{"compound": "rhombohedral TiBiRu2O6", "space_group": "R3, no. 146", "method": "r2SCAN", "remark": "doubtful: the cell and its end members may not have kept one structure", "energy of mixing from BiRuO3 and TiRuO3 in the R3c structure [meV/atom]": 82.83}